| Crystal | Space group | Case | Method | Remark | Energy relative to the parallel start [meV per Ni atom] |
|---|---|---|---|---|---|
| monoclinic La2 Ni1 O6 Pt1 | C2/m | up-up-down magnetic order | HSE06 hybrid DFT | doubtful: the k-mesh, or the interpolation on it, may be too coarse | -6.581 |
| trigonal F6 Ga1 K1 Ni1 | P312 | up-up-down magnetic order | HSE06 hybrid DFT | doubtful: the k-mesh, or the interpolation on it, may be too coarse | -0.340 |
| monoclinic Cu1 Ni1 O2 | C2/m | 120° spiral magnetic order | LDA+U | doubtful | 52.18 |
| LaNiO6Br | P312 | spins up-up-down | HSE06 hybrid DFT | doubtful: the k-mesh, or the interpolation on it, may be too coarse | -8.132 |